DFT results

[transition-state theory on r2SCAN+rVV10] clean W(110), reaction MoCl5 → MoCl4* + Cl* at a full inhibitor layer of trimethylamine (bound by NMe3 → C3H8N* + ½ H2; 3.4 per nm²), less one molecule per cell,, 1.48 nm² slab cell, gas phase at 10 Pa (remark: not checked against measurements; an unconfirmed saddle; other bonds change too; with estimated vibrations): log10 of the reverse rate constant in s⁻¹ (400 °C) = 4.1
[transition-state theory on rev-vdW-DF2//r2SCAN+rVV10] bare TiN(100), reaction [C6H6N]* + Ru(PhEt)(Et-chd) → [C6H6N]Ru(PhEt)* + Et-chd (Ru(PhEt)(Et-chd) = (1-ethyl-1,4-cyclohexadiene)(ethylbenzene)ruthenium) at a full inhibitor layer of aniline (bound by aniline → C6H6N* + ½ H2; 4.5 per nm²), less one molecule per cell,, 1.78 nm² cell, gas at 10 Pa (remark: not checked against measurements; from a constrained structure, not a true saddle; with estimated vibrations): log10 of the reverse rate constant in s⁻¹ (250 °C) = 3.0, log10 of the reaction probability per collision (250 °C) = -23.8